First-principles data

- Ga-Zn-O in the amorphous phase (Ga:Zn at. ratio 2:1), O atom (bonded to 3 Ga; 3.99 Å from the defect) at an O vacancy (charge 0; the missing O was bonded to 3 Ga; nearest metals Ga at 1.3 Å, Ga at 1.8 Å, Ga at 2.9 Å, Zn at 3.4 Å and Ga at 3.5 Å): r²SCAN (remark: such values missed their lab check; a learned potential made the glass; includes a lasting rearrangement of the glass) nuclear quadrupole coupling constant C_Q of ¹⁷O 5.96 MHz, η (EFG) 0.43
- In-Ga-Zn oxide (amorphous, 1:4:1 metal atomic ratio), O atom (bonded to 3 Ga; 3.06 Å from the defect) at an O vacancy (charge 0; the missing O was bonded to 1 In and 3 Ga; nearest metals Ga at 1.5 Å, Ga at 2.0 Å, Ga at 2.4 Å, In at 2.5 Å and Ga at 3.2 Å): LAK on r2SCAN geometries (remark: such values missed their lab check; a learned potential made the glass) nuclear quadrupole coupling constant C_Q of ¹⁷O 5.77 MHz
- amorphous In-Ga-Zn oxide (In:Ga:Zn = 1:3:6), O atom (bonded to 1 In, 1 Ga and 2 Zn; to 1 In, 1 Ga and 1 Zn without the defect; 3.22 Å from the defect) at an O vacancy holding one H (charge -1; as H on metal; the missing O was bonded to 1 In, 1 Ga and 2 Zn; nearest metals Zn at 1.5 Å, Ga at 1.7 Å, Zn at 2.0 Å, In at 2.6 Å and Ga at 3.5 Å): HSE06 on r2SCAN geometries (remark: such values missed their lab check; a learned potential made the glass; metals trap two of the electrons, and in HSE06 such forms are almost never as stable as charge +1) nuclear quadrupole coupling constant C_Q of ¹⁷O 3.48 MHz
- amorphous In-Ga-Zn oxide (In:Ga:Zn = 1:1:4), O atom (bonded to 1 In and 3 Zn; 2.47 Å from the defect) at interstitial H (charge +1; as a hydroxyl; nearest metals Zn at 2.4 Å, Zn at 2.4 Å, Zn at 2.5 Å, Zn at 2.7 Å and In at 2.7 Å): r²SCAN (remark: such values missed their lab check; a learned potential made the glass) nuclear quadrupole coupling constant C_Q of ¹⁷O 3.96 MHz, η (EFG) 0.27
- Ga-Zn-O in the amorphous phase (Ga:Zn at. ratio 1:1), O atom (bonded to 2 Ga and 1 Zn; 2.74 Å from the defect) at interstitial H (charge -1; as a hydroxyl; nearest metals Zn at 2.4 Å, Zn at 2.5 Å, Ga at 2.6 Å, Ga at 2.7 Å and Zn at 2.7 Å): LAK on r2SCAN geometries (remark: such values missed their lab check; a learned potential made the glass; metals trap two of the electrons; includes a lasting rearrangement of the glass) nuclear quadrupole coupling constant C_Q of ¹⁷O 5.57 MHz
- In-Zn-O in the amorphous phase (In:Zn at. ratio 1:2), O atom (bonded to 1 In and 4 Zn; to 1 In and 3 Zn without the defect; 3.80 Å from the defect) at an O vacancy (charge +2; the missing O was bonded to 2 In and 2 Zn; nearest metals In at 2.4 Å, Zn at 2.5 Å, Zn at 2.7 Å, In at 2.8 Å and Zn at 2.9 Å): HSE06 on r2SCAN geometries (remark: such values missed their lab check; a learned potential made the glass; includes a lasting rearrangement of the glass) nuclear quadrupole coupling constant C_Q of ¹⁷O -2.29 MHz
- In-Ga-O in the amorphous phase (In:Ga at. ratio 2:1), O atom (bonded to 3 Ga; 2.49 Å from the defect) at an O vacancy (charge 0; the missing O was bonded to 2 In and 1 Ga; nearest metals Ga at 1.7 Å, In at 1.9 Å, In at 2.4 Å, In at 3.0 Å and Ga at 3.1 Å): LAK on r2SCAN geometries (remark: such values missed their lab check; a learned potential made the glass) nuclear quadrupole coupling constant C_Q of ¹⁷O 5.41 MHz
- In-Ga-Zn oxide (amorphous, 10:1:1 metal atomic ratio), O atom (bonded to 2 In and 1 Ga; 3.73 Å from the defect) at interstitial H (charge +1; as a hydroxyl; nearest metals In at 2.6 Å, In at 2.6 Å, Zn at 2.7 Å, In at 2.8 Å and In at 3.3 Å): HSE06 on r2SCAN geometries (remark: such values missed their lab check; a learned potential made the glass) nuclear quadrupole coupling constant C_Q of ¹⁷O 4.26 MHz
- In-Ga-Zn oxide (amorphous, 5:1:6 metal atomic ratio), O atom (bonded to 2 In and 1 Zn; 3.15 Å from the defect) at interstitial H (charge -1; as a hydroxyl; nearest metals Zn at 2.4 Å, In at 2.4 Å, Zn at 2.4 Å, In at 2.5 Å and Zn at 2.9 Å): r²SCAN (remark: such values missed their lab check; a learned potential made the glass; the structure isn't a minimum in HSE06; it may ionize in a larger cell; metals trap two of the electrons, and in HSE06 such forms are almost never as stable as charge +1) nuclear quadrupole coupling constant C_Q of ¹⁷O 5.79 MHz, η (EFG) 0.38
- In-Ga-Zn oxide (amorphous, 2:1:2 metal atomic ratio), O atom (bonded to 1 In and 3 Zn; 3.55 Å from the defect) at two interstitial H from a split H2 (charge 0; as one H on metal and a hydroxyl; the metals nearest to either H are Zn at 1.6 Å, In at 2.7 Å, In at 2.8 Å, Zn at 2.8 Å and In at 3.1 Å): HSE06 on r2SCAN geometries (remark: such values missed their lab check; a learned potential made the glass) nuclear quadrupole coupling constant C_Q of ¹⁷O 3.21 MHz
- amorphous Ga-Zn oxide (Ga:Zn = 5:1), O atom (bonded to 1 Ga and 2 Zn; 3.35 Å from the defect) at interstitial H (charge +1; as a hydroxyl; nearest metals Ga at 2.3 Å, Ga at 2.5 Å, Zn at 2.6 Å, Ga at 2.6 Å and Zn at 3.1 Å): r²SCAN (remark: such values missed their lab check; a learned potential made the glass) nuclear quadrupole coupling constant C_Q of ¹⁷O 3.35 MHz, η (EFG) 0.39
- In-Ga-O in the amorphous phase (In:Ga at. ratio 1:5), O atom (bonded to 3 Ga; 3.14 Å from the defect) at an O vacancy (charge +2; the missing O was bonded to 1 In and 2 Ga; nearest metals Ga at 2.5 Å, In at 2.7 Å, In at 3.4 Å, Ga at 3.6 Å and Ga at 3.7 Å): r²SCAN (remark: such values missed their lab check; a learned potential made the glass; includes a lasting rearrangement of the glass) nuclear quadrupole coupling constant C_Q of ¹⁷O 6.25 MHz, η (EFG) 0.14
- In-Ga-Zn oxide (amorphous, 1:1:2 metal atomic ratio), O atom (bonded to 1 In, 1 Ga and 1 Zn; 2.96 Å from the defect) at an O vacancy (charge +2; the missing O was bonded to 1 Ga and 2 Zn; nearest metals Zn at 2.4 Å, Zn at 2.5 Å, Ga at 3.0 Å, Zn at 3.1 Å and Ga at 3.3 Å): r²SCAN (remark: such values missed their lab check; a learned potential made the glass) nuclear quadrupole coupling constant C_Q of ¹⁷O -3.92 MHz, η (EFG) 0.87
- In-Ga-Zn oxide (amorphous, 2:1:3 metal atomic ratio), O atom (bonded to 1 In, 1 Ga and 2 Zn; 2.76 Å from the defect) at an O vacancy (charge 0; the missing O was bonded to 2 In and 1 Zn; nearest metals Zn at 1.3 Å, In at 2.1 Å, In at 2.2 Å, Ga at 2.9 Å and Ga at 3.0 Å): r²SCAN (remark: such values missed their lab check; a learned potential made the glass; the sign means little, as η is near 1) nuclear quadrupole coupling constant C_Q of ¹⁷O 4.28 MHz, η (EFG) 0.91
- In-Zn-O in the amorphous phase (In:Zn at. ratio 5:1), O atom (bonded to 4 In; 3.52 Å from the defect) at an O vacancy holding one H (charge +1; as H on metal; the missing O was bonded to 3 In; nearest metals In at 2.1 Å, In at 2.3 Å, In at 2.4 Å, Zn at 3.1 Å and In at 3.8 Å): HSE06 on r2SCAN geometries (remark: such values missed their lab check; a learned potential made the glass) nuclear quadrupole coupling constant C_Q of ¹⁷O 3.22 MHz
- In-Ga-O in the amorphous phase (In:Ga at. ratio 3:1), O atom (bonded to 2 In and 2 Ga; 3.18 Å from the defect) at interstitial H (charge +1; as a hydroxyl; nearest metals Ga at 2.4 Å, In at 2.6 Å, In at 2.7 Å, In at 3.4 Å and In at 3.6 Å): LAK on r2SCAN geometries (remark: such values missed their lab check; a learned potential made the glass) nuclear quadrupole coupling constant C_Q of ¹⁷O -3.20 MHz
- In-Zn-O in the amorphous phase (In:Zn at. ratio 1:3), O atom (neighbours Zn at 2.00 Å (which has 3 O), Zn at 2.04 Å (4 O), In at 2.12 Å (5 O), In at 2.17 Å (6 O); 2.07 Å from the defect) at an O vacancy holding one H (charge +1; as H on metal; the missing O was bonded to 3 In and 1 Zn; nearest metals In at 2.0 Å, In at 2.3 Å, Zn at 2.6 Å, In at 2.7 Å and In at 3.6 Å): HSE06 on r2SCAN geometries (remark: such values missed their lab check; a learned potential made the glass) nuclear quadrupole coupling constant C_Q of ¹⁷O -3.29 MHz, η (EFG) 0.71
- amorphous In-Ga oxide (In:Ga = 1:2), O atom (bonded to 2 In and 2 Ga; 4.00 Å from the defect) at interstitial H (charge +1; as a hydroxyl; nearest metals Ga at 2.4 Å, Ga at 2.5 Å, In at 2.5 Å, Ga at 2.6 Å and In at 2.8 Å): LAK on r2SCAN geometries (remark: such values missed their lab check; a learned potential made the glass) nuclear quadrupole coupling constant C_Q of ¹⁷O -2.35 MHz
- Ga₂O₃ in the amorphous phase, O atom (bonded to 4 Ga; 3.47 Å from the defect) at an O vacancy (charge 0; the missing O was bonded to 3 Ga; nearest metals Ga at 1.4 Å, Ga at 1.8 Å, Ga at 2.2 Å, Ga at 2.8 Å and Ga at 3.0 Å): HSE06 on r2SCAN geometries (remark: such values missed their lab check; a learned potential made the glass) nuclear quadrupole coupling constant C_Q of ¹⁷O 2.46 MHz
- In-Ga-Zn oxide (amorphous, 3:1:1 metal atomic ratio), O atom (neighbours In at 2.04 Å (which has 5 O), In at 2.08 Å (5 O), In at 2.11 Å (5 O); 2.85 Å from the defect) at an O vacancy with one H 3.6 Å away (charge -1; as H on metal; the missing O was bonded to 2 In and 1 Zn; the metals nearest to the vacant site are In at 1.6 Å, In at 2.1 Å, In at 2.2 Å, Zn at 2.6 Å and Zn at 3.1 Å): HSE06 on r2SCAN geometries (remark: such values missed their lab check; a learned potential made the glass; it may ionize in a larger cell; metals trap two of the electrons, and in HSE06 such forms are almost never as stable as charge +1) nuclear quadrupole coupling constant C_Q of ¹⁷O 5.26 MHz, η (EFG) 0.56
- amorphous In-Zn oxide (In:Zn = 2:1), O atom (bonded to 3 In and 1 Zn; 2.97 Å from the defect) at interstitial H (charge -1; as a hydroxyl; nearest metals Zn at 2.4 Å, Zn at 2.6 Å, In at 2.7 Å, In at 2.8 Å and In at 2.8 Å): HSE06 on r2SCAN geometries (remark: such values missed their lab check; a learned potential made the glass; it may ionize in a larger cell; metals trap two of the electrons, and in HSE06 such forms are almost never as stable as charge +1) nuclear quadrupole coupling constant C_Q of ¹⁷O 2.82 MHz
- amorphous In-Ga-Zn oxide (In:Ga:Zn = 2:3:1), O atom (bonded to 1 In and 2 Ga; 2.59 Å from the defect) at an O vacancy holding two H (charge +2; as one H on metal and a hydroxyl; the missing O was bonded to 1 In and 2 Ga; nearest metals Ga at 1.8 Å, In at 2.2 Å, Ga at 2.5 Å, Ga at 3.4 Å and Ga at 3.8 Å): r²SCAN (remark: such values missed their lab check; a learned potential made the glass) nuclear quadrupole coupling constant C_Q of ¹⁷O 4.23 MHz, η (EFG) 0.89
- In-Ga-Zn oxide (amorphous, 3:2:1 metal atomic ratio), O atom (bonded to 3 In and 1 Zn; to 2 In and 1 Zn without the defect; 2.63 Å from the defect) at interstitial H (charge -1; as H on metal; nearest metals Zn at 1.7 Å, Zn at 1.8 Å, Ga at 3.1 Å, Zn at 3.1 Å and Ga at 3.2 Å): LAK on r2SCAN geometries (remark: such values missed their lab check; a learned potential made the glass; usually not the lowest form at this charge) nuclear quadrupole coupling constant C_Q of ¹⁷O 1.84 MHz
- Ga-Zn-O in the amorphous phase (Ga:Zn at. ratio 1:5), O atom (bonded to 1 Ga and 3 Zn; 3.18 Å from the defect) at interstitial H (charge -1; as H on metal; nearest metals Zn at 1.6 Å, Zn at 1.7 Å, Ga at 3.3 Å, Zn at 3.4 Å and Zn at 3.5 Å): LAK on r2SCAN geometries (remark: such values missed their lab check; a learned potential made the glass; usually not the lowest form at this charge; includes a lasting rearrangement of the glass) nuclear quadrupole coupling constant C_Q of ¹⁷O 2.86 MHz